Calculated properties

We ran GGA-PBEsol on Hf6N6TeS2 (P-31m) and found that its energy of formation is -1.68 eV/atom. We ran r²SCAN on rhombohedral In₆AlSb₇ (R3m) and found that its energy of formation is -0.24 eV/atom. When trigonal Ge₆O (P3̄1m) is calculated with r²SCAN, the energy of formation is 0.39 eV/atom. We ran HSE on tetragonal K₂HgSiSe₄ (I4̄2m) and found that its energy of formation is -0.87 eV/atom.